First-principles data

formula, space group, system, functional, remark, result
dissociation of adsorbed TiH(NH2)Cl into adsorbed TiH(NH2) and Cl on the N/Ti-terminated TiN(100) surface, -, -, r2SCAN+rVV10//rev-vdW-DF2, this method puts whole depositions too far uphill, "reaction energy relative to isolated adsorbed species, without coadsorbate interactions 1.03 eV"
reaction Ni(Me-amd)* + O* → Ni* + CH3NC(CH3)(O)NCH3* on Ni(111), -, "Me-amd: N,N'-dimethylacetamidinate", r2SCAN+rVV10//rev-vdW-DF2, the same calculation in rev-vdW-DF2 missed its lab check, barrier height from the separately adsorbed reactants 1.74 eV
bare W(110) surface, -, "reaction Ru(tmm)(CO)3 → C7H5O3Ru* + H* (by C-H scission; Ru(tmm)(CO)3 = tricarbonyl(trimethylenemethane)ruthenium) at a full inhibitor layer of butanethiol (bound by BuSH → C4H9* + S* + ½ H2; 2.7 per nm²), in-plane cell area 1.48 nm², pressure of the gas 10 Pa", transition-state theory on rev-vdW-DF2//r2SCAN+rVV10, "not checked against measurements; an unconfirmed saddle; the inhibitors move aside, over an unknown barrier; with estimated vibrations", "Arrhenius activation energy at 250 °C, relative to the adsorbed state 0.85 eV; log10 k_fwd (k_fwd in s⁻¹, adsorbed reactant) at 250 °C 2.1; base-10 logarithm of the reverse rate coefficient in s⁻¹ at 250 °C 5.9; decadic logarithm of the reaction probability per incident molecule at 250 °C -11.6"
the gas-phase dissociative ionization e⁻ + WO2H(OiPr) → WO2H + OiPr⁺ (rearranged) + 2 e⁻, -, -, PBE0-D3(BJ)//ωB97X-D3(BJ), not checked against measurements, thermochemical threshold at 0 K 10.68 eV
amorphous oxide of In and Ga in the atomic ratio 1:1, -, "O atom (bonded to 2 In and 2 Ga at 1.93 to 2.15 Å), no defects, quench #1", HSE06 on r2SCAN geometries, such values missed their lab check; a learned potential made the glass, ¹⁷O quadrupole coupling C_Q (eQV_zz/h) -1.91 MHz
"oxygen-deficient, aluminum-doped HfO2 in the polar Pca21 structure (compensating vacancies on 1.56% of O sites, dopants on 6.25% of cation sites and filling adjacent cation layers one by one along the c axis)", -, "zero stress, Hf30Al2O63 supercell, homogeneous polarization switching via the tetragonal phase", r2SCAN+rVV10, the tetragonal structure is distorted, "average anion displacement during polarization switching, measured against the cations 0.501 angstrom; effective charge of an anion over its travel -1.94 e"
HfO2, Pca21, "vacancy of Hf, charge -3, spin 1/2, about C1 symmetry, nucleus: Hf with 7 O at 2.02 to 2.24 Å, 2.11 Å from the atom with the most spin", DD-PBE0 on HSE06 geometries, this charge is never the stable one; the electron may be partly the host's own, atomic spin population (Voronoi partitioning) -0.011 electrons
wurtzite GaN, P63mc, "Sb on N's site, charge +1, spin 1/2, about C1 symmetry, nucleus: N with 4 Ga at 1.91 to 1.98 Å, 3.26 Å from the atom with the most spin", DD-PBE0 on HSE06 geometries, -, ¹⁴N Fermi contact hyperfine constant 10.2 MHz; b(¹⁴N) in A∥ = a + 2b 4.61 MHz; ¹⁴N quadrupole coupling constant e²qQ/h 0.54 MHz; atomic spin population (Voronoi partitioning) 0.088 electrons